Simulation summary

## trigonal NbZrCN (#156), Hf_Zr defect (site 3 of 3), 8.33% Hf doping
r²SCAN results
density of states N(E) averaged over approximately EF ± 0.4 eV: 0.259 states/eV per atom